Calculated properties

According to HSE06, ordered In0.6Al0.4As (space group R3m) (at p = 3 GPa) has a volume change of -4.169 %.
At the r2SCAN level, HfNi2Si2 (space group I4/mmm) (at p = 20 GPa) shows a volume change of -8.400 %.
According to PBEsol, B4P2AsSb (space group R3m) (at 3 GPa) has a volume change of -2.026 %.
At the HSE06 level, LaYCN2O2 (space group P3m1) (at p = 20 GPa) shows a volume change of -12.25 %.
According to r2SCAN, AlB4N5 (space group I-4m2) (at p = 10 GPa) has a volume change of -2.766 %.
At the r2SCAN level, ordered MgSe0.5Te0.5 (space group R-3m) (at p = 4 GPa) shows a volume change of -5.934 %.
According to r2SCAN, V2Fe (space group P-3m1) (at p = 2.5 GPa) has a volume change of -1.023 %.
According to r2SCAN, Zr2AgAuZn2 (space group P-6m2) (at p = 7.5 GPa) has a volume change of -5.362 %.
At the r2SCAN level, MgZn3O4 (space group R-3m) (at 8 GPa) shows a volume change of -3.882 %.
At the r2SCAN level, Cd2ZnSe3 (space group I-4m2) (at p = 3 GPa) shows a volume change of -4.673 %.
According to r2SCAN, Ga4SnSb2Te (space group I-42m) (at 4 GPa) has a volume change of -6.759 %.
According to r2SCAN, Ga2AlP3 (space group I-4m2) (at p = 1.5 GPa) has a volume change of -1.614 %.
At the r2SCAN level, GeSiCSn (space group P3m1) (at p = 5 GPa) shows a volume change of -4.401 %.
According to r2SCAN, GeSi2 (space group I41/amd) (at p = 1 GPa) has a volume change of -1.090 %.
According to r2SCAN, Mg2CdZnO4 (space group P-4m2) (at 4 GPa) has a volume change of -2.911 %.
At the HSE06 level, Cd4Zn3S6Se (space group R3m) (at p = 2 GPa) shows a volume change of -2.979 %.
According to HSE06, strontium telluride (space group P63/mmc) (at p = 1.5 GPa) has a volume change of -3.993 %.
At the r2SCAN level, FeCu4S4 (space group I-42m) (at p = 1.5 GPa) shows a volume change of -1.671 %.
At the r2SCAN level, ordered Sn0.2Ge0.8 (space group R3m) (at p = 3 GPa) shows a volume change of -4.272 %.
According to r2SCAN, ordered Mg0.5Cd0.5S (space group R3m) (at p = 3 GPa) has a volume change of -4.401 %.
According to r2SCAN, ordered TiPtNiIn0.5Al0.5 (space group P-4m2) (at p = 3 GPa) has a volume change of -1.592 %.
According to r2SCAN, GaAlB2N4 (space group R3m) (at 5 GPa) has a volume change of -1.869 %.
At the r2SCAN level, RbLiSnCl6 (space group P312) (at 2 GPa) shows a volume change of -10.06 %.
According to r2SCAN, BeCdO2 (space group I-42d) (at p = 12 GPa) has a volume change of -7.209 %.
According to r2SCAN, ordered AlP0.5As0.25Sb0.25 (space group R3m) (at p = 8 GPa) has a volume change of -8.467 %.
According to r2SCAN, ordered Sn0.375Ge0.25Si0.375 (space group P3m1) (at p = 2 GPa) has a volume change of -3.055 %.
According to r2SCAN, Fe3Co4Ge (space group P4/mmm) (at p = 2 GPa) has a volume change of -0.996 %.
According to PBEsol, SrZn2P2 (space group P-3m1) (at p = 6 GPa) has a volume change of -6.958 %.
According to r2SCAN, In2Ga2N3Sb (space group R3m) (at p = 4 GPa) has a volume change of -2.686 %.
According to r2SCAN, 15R-silicon carbide (at p = 15 GPa) has a volume change of -5.714 %.
At the r2SCAN level, CaAl2C2 (space group P-3m1) (at p = 2 GPa) shows a volume change of -1.460 %.
At the r2SCAN+D3(BJ) level, HfSSe (space group P3m1) (at p = 2 GPa) shows a volume change of -5.187 %.